RhCoPt2 in C2/m
functional: GGA-PBE
volume: 14.3 Å³/atom

Hf3Zr2N5 in Immm, +1% biaxial strain in the (100) plane
functional: GGA-PBE
volume: 12.0 Å³/atom

ZrSiO4 in I41/amd, +3% biaxial strain in the (100) plane
functional: PW91
hole mass (harmonic mean over directions): 2.442 m_e

HfV4S5Se5 in No. 156
functional: optB86b-vdW
net moment: 0.10 μB/atom